Calculated properties

- SiO2/4H-SiC(11-20), O vacancy (charge 0; 0.6 Å into the amorphous SiO2 from the interface; nearest its centre are C at 1.3 Å, Si at 1.4 Å and O at 2.3 Å) in a stack: PBEsol on HSE06 geometries (remark: atoms' shifts narrowly missed their lab check; one small model of the interface) defect-induced O 1s XPS binding energy shift in the initial-state approximation for the one atom of the higher-valued of 2 types located 2.6 Å from the center of the defect 0.15 eV, initial-state Si 2p binding energy shift due to the defect, for a single atom 2.6 Å from the defect centre 0.20 eV, initial-state C 1s binding energy shift due to the defect, for a single atom 2.8 Å from the defect centre -0.11 eV, initial-state O 1s binding energy shift due to the defect, for a single atom 2.9 Å from the defect centre 0.02 eV, initial-state Si 2p binding energy shift due to the defect, for a single atom 2.9 Å from the defect centre 0.08 eV, initial-state Si 2p binding energy shift due to the defect, for a single atom 3.4 Å from the defect centre -0.01 eV
- Si(001) with an overlayer of SiO2, Si dangling bond (backed by three O) with P in place of the Si (charge 0; 3.1 Å into the amorphous SiO2 from the interface; nearest its centre are P at 0.0 Å, O at 1.6 Å and O at 1.6 Å) in a stack: PBEsol on HSE06 geometries (remark: atoms' shifts narrowly missed their lab check; one small model of the interface) initial-state contribution to the defect-induced O 1s binding-energy shift ΔE_B, averaged over 2 atoms at a distance of 1.6 Å from the defect center 0.32 eV, initial-state O 1s binding energy shift due to the defect, for a single atom 1.7 Å from the defect centre 0.22 eV, initial-state Si 2p binding energy shift due to the defect, for a single atom 3.0 Å from the defect centre 0.07 eV, initial-state Si 2p binding energy shift due to the defect, for a single atom 3.1 Å from the defect centre 0.15 eV, initial-state Si 2p binding energy shift due to the defect, for a single atom 3.2 Å from the defect centre 0.14 eV, initial-state O 1s binding energy shift due to the defect, for a single atom 3.4 Å from the defect centre 0.02 eV
- amorphous HfO2 on amorphous InGaZnO4, O vacancy with added H (charge +3; 0.2 Å into the amorphous InGaZnO4 from the interface; nearest its centre are H at 0.0 Å, O at 1.0 Å and O at 1.7 Å) in a stack: PBEsol on HSE06 geometries (remark: atoms' shifts narrowly missed their lab check; one small model of the interface; includes a wider rearrangement of the stack; atoms move off their sites; the passivant doesn't stay bonded at the defect) defect-induced O 1s core-level binding energy shift (initial-state approximation, single atom at 2.5 Å from the defect centre, highest-valued of 3 groups there) 0.49 eV, initial-state Zn 2p binding energy shift due to the defect, for a single atom 2.7 Å from the defect centre 0.23 eV, initial-state Hf 4f binding energy shift due to the defect, for a single atom 2.9 Å from the defect centre 0.08 eV, initial-state Hf 4f binding energy shift due to the defect, for a single atom 3.0 Å from the defect centre 0.35 eV, initial-state O 1s binding energy shift due to the defect, for a single atom 3.0 Å from the defect centre 0.63 eV, initial-state Ga 2p binding energy shift due to the defect, for a single atom 3.4 Å from the defect centre 0.21 eV
- monoclinic HfO2(010) between TiN(001) electrodes, Ti on Hf's site (3.3 Å into the monoclinic HfO2(010) from the electrode's outer plane; nearest its centre are Ti at 0.0 Å, O at 1.8 Å and O at 1.8 Å) in a stack: PBEsol on r2SCAN geometries (remark: atoms' shifts narrowly missed their lab check; one small model of the interface; the stack has a lower, rebuilt form; includes a wider rearrangement of the stack) defect-induced O 1s core-level binding energy shift (initial-state approximation, single atom at 1.8 Å from the defect centre, lower-valued of 2 groups there) 0.20 eV, defect-induced O 1s XPS binding energy shift in the initial-state approximation for the one atom of the higher-valued of 2 types located 1.8 Å from the center of the defect 0.72 eV, initial-state O 1s binding energy shift due to the defect, for a single atom 1.9 Å from the defect centre 0.19 eV, initial-state O 1s binding energy shift due to the defect, for a single atom 2.0 Å from the defect centre 0.12 eV, initial-state O 1s binding energy shift due to the defect, for a single atom 2.2 Å from the defect centre -0.10 eV, initial-state O 1s binding energy shift due to the defect, for a single atom 2.9 Å from the defect centre -0.03 eV
- non-crystalline HfO2 layer over a non-crystalline SiO2 underlayer, O vacancy (charge -1; spin moment 1 μB; 3.1 Å into the amorphous SiO2 from the interface; nearest its centre are Si at 1.5 Å, Si at 1.6 Å and O at 2.2 Å) in a stack: PBEsol on HSE06 geometries (remark: atoms' shifts narrowly missed their lab check; one small model of the interface) change in O 1s binding energy on introducing the defect (initial-state model, single-atom value, 3rd highest among 3 kinds of site 3.0 Å from the defect centre) -1.08 eV, initial-state ΔBE(O 1s) due to the defect (single atom, 2nd highest ΔBE of 3 site types 3.0 Å from defect center) -1.01 eV, defect-induced O 1s core-level binding energy shift (initial-state approximation, single atom at 3.0 Å from the defect centre, highest-valued of 3 groups there) -0.38 eV, initial-state Si 2p binding energy shift due to the defect, for a single atom 3.0 Å from the defect centre -0.53 eV, initial-state Si 2p binding energy shift due to the defect, for a single atom 3.3 Å from the defect centre -0.44 eV, initial-state O 1s binding energy shift due to the defect, for a single atom 3.3 Å from the defect centre -0.39 eV
- SiO2/Si0.75Ge0.25(001) stack with the Si0.75Ge0.25 coherently strained to silicon, interstitial H (charge -1; 0.5 Å into the Si0.75Ge0.25 from the interface; nearest its centre are H at 0.0 Å, Si at 1.5 Å and H at 2.3 Å) in a stack: PBEsol on HSE06 geometries (remark: atoms' shifts narrowly missed their lab check; one small model of the interface; the alloy is an ordered stand-in) initial-state O 1s binding energy shift due to the defect, for a single atom 2.9 Å from the defect centre -0.26 eV, initial-state O 1s binding energy shift due to the defect, for a single atom 3.0 Å from the defect centre -0.35 eV, initial-state Si 2p binding energy shift due to the defect, for a single atom 3.0 Å from the defect centre -0.25 eV, initial-state Si 2p binding energy shift due to the defect, for a single atom 3.2 Å from the defect centre -0.25 eV, initial-state contribution to the defect-induced O 1s binding-energy shift ΔE_B, averaged over 2 atoms at a distance of 3.8 Å from the defect center -0.25 eV, initial-state Si 2p binding energy shift due to the defect, for a single atom 3.9 Å from the defect centre -0.29 eV
- Ti3AlC–monoclinic HfO2–Ti3AlC junction with all three layers (001)-oriented, interstitial N (0.4 Å outside the electrode's outer plane; nearest its centre are N at 0.0 Å, Al at 2.0 Å and Al at 2.0 Å) in a stack: PBEsol on r2SCAN geometries (remark: atoms' shifts narrowly missed their lab check; one small model of the interface; the stack's own moments are left out) defect-induced O 1s XPS binding energy shift in the initial-state approximation for the one atom of the higher-valued of 2 types located 2.9 Å from the center of the defect -0.11 eV, initial-state O 1s binding energy shift due to the defect, for a single atom 3.0 Å from the defect centre -0.06 eV, initial-state O 1s binding energy shift due to the defect, for a single atom 3.1 Å from the defect centre -0.01 eV, initial-state C 1s binding energy shift due to the defect, for a single atom 3.1 Å from the defect centre 0.01 eV, initial-state C 1s binding energy shift due to the defect, for a single atom 3.2 Å from the defect centre 0.01 eV, initial-state O 1s binding energy shift due to the defect, for a single atom 3.2 Å from the defect centre -0.05 eV
- W(110)/m-HfO2(010)/W(110) stack with 5.6 extra O atoms per nm², Al on Hf's site (3.0 Å into the monoclinic HfO2(010) from the electrode's outer plane; nearest its centre are Al at 0.0 Å, O at 1.9 Å and O at 1.9 Å) in a stack: PBEsol on r2SCAN geometries (remark: atoms' shifts narrowly missed their lab check; one small model of the interface) defect-induced O 1s core-level binding energy shift (initial-state approximation, single atom at 3.6 Å from the defect centre, lower-valued of 2 groups there) -0.04 eV, defect-induced O 1s XPS binding energy shift in the initial-state approximation for the one atom of the higher-valued of 2 types located 3.6 Å from the center of the defect 0.02 eV
- non-crystalline Al2O3 layer over a non-crystalline InGaZnO4 underlayer, O vacancy (charge +2; 6.4 Å into the amorphous InGaZnO4 from the interface; nearest its centre are O at 1.2 Å, Zn at 2.1 Å and Zn at 2.1 Å) in a stack: PBEsol on HSE06 geometries (remark: atoms' shifts narrowly missed their lab check; one small model of the interface; includes a wider rearrangement of the stack; atoms move off their sites; the defect has rebonded away from its first site) initial-state O 1s binding energy shift due to the defect, for a single atom 1.2 Å from the defect centre 1.24 eV, initial-state contribution to the defect-induced Zn 2p binding-energy shift ΔE_B, averaged over 2 atoms at a distance of 2.1 Å from the defect center 0.79 eV, initial-state In 3d binding energy shift due to the defect, for a single atom 2.1 Å from the defect centre 0.66 eV, initial-state In 3d binding energy shift due to the defect, for a single atom 2.3 Å from the defect centre 0.82 eV, initial-state O 1s binding energy shift due to the defect, for a single atom 2.4 Å from the defect centre 1.24 eV, defect-induced O 1s core-level binding energy shift (initial-state approximation, single atom at 2.5 Å from the defect centre, lower-valued of 2 groups there) 0.62 eV
- SiO2 on InGaZnO4 (both amorphous, model 2), Mg on Ga's site with added H (charge 0; 4.3 Å into the amorphous InGaZnO4 from the interface; nearest its centre are O at 1.1 Å, H at 1.5 Å and Mg at 1.5 Å) in a stack: PBEsol on HSE06 geometries (remark: atoms' shifts narrowly missed their lab check; one small model of the interface) initial-state O 1s binding energy shift due to the defect, for a single atom 1.1 Å from the defect centre -0.27 eV, initial-state O 1s binding energy shift due to the defect, for a single atom 2.2 Å from the defect centre -0.53 eV, initial-state O 1s binding energy shift due to the defect, for a single atom 2.4 Å from the defect centre 1.42 eV, initial-state Ga 2p binding energy shift due to the defect, for a single atom 2.4 Å from the defect centre 0.08 eV, initial-state O 1s binding energy shift due to the defect, for a single atom 2.5 Å from the defect centre -0.79 eV, initial-state Ga 2p binding energy shift due to the defect, for a single atom 2.8 Å from the defect centre -0.17 eV
- Si4O5N2 on Si(001), N vacancy (charge +1; 1.0 Å into the amorphous Si4O5N2 from the interface; nearest its centre are O at 0.3 Å, Si at 1.7 Å and Si at 1.9 Å) in a stack: PBEsol on HSE06 geometries (remark: atoms' shifts narrowly missed their lab check; one small model of the interface; atoms move off their sites) initial-state O 1s binding energy shift due to the defect, for a single atom 0.3 Å from the defect centre 0.60 eV, initial-state Si 2p binding energy shift due to the defect, for a single atom 1.7 Å from the defect centre 0.54 eV, initial-state Si 2p binding energy shift due to the defect, for a single atom 1.9 Å from the defect centre 0.40 eV, initial-state Si 2p binding energy shift due to the defect, for a single atom 2.5 Å from the defect centre 0.04 eV, initial-state O 1s binding energy shift due to the defect, for a single atom 2.6 Å from the defect centre 0.42 eV, defect-induced O 1s core-level binding energy shift (initial-state approximation, single atom at 2.7 Å from the defect centre, lower-valued of 2 groups there) 0.33 eV
- Al2O3 on GaN(0001), interstitial H (charge +1; 3.5 Å into the amorphous Al2O3 from the interface at the N face (000-1) of GaN; nearest its centre are H at 0.0 Å, O at 1.0 Å and O at 1.9 Å) in a stack: PBEsol on HSE06 geometries (remark: atoms' shifts narrowly missed their lab check; one small model of the interface; the glass has partly ordered; includes a wider rearrangement of the stack) initial-state O 1s binding energy shift due to the defect, for a single atom 1.0 Å from the defect centre 1.09 eV, initial-state O 1s binding energy shift due to the defect, for a single atom 1.9 Å from the defect centre 0.74 eV, initial-state Al 2p binding energy shift due to the defect, for a single atom 2.3 Å from the defect centre 0.14 eV, defect-induced O 1s core-level binding energy shift (initial-state approximation, single atom at 2.4 Å from the defect centre, lower-valued of 2 groups there) 0.26 eV, defect-induced O 1s XPS binding energy shift in the initial-state approximation for the one atom of the higher-valued of 2 types located 2.4 Å from the center of the defect 0.52 eV, initial-state O 1s binding energy shift due to the defect, for a single atom 2.5 Å from the defect centre 0.21 eV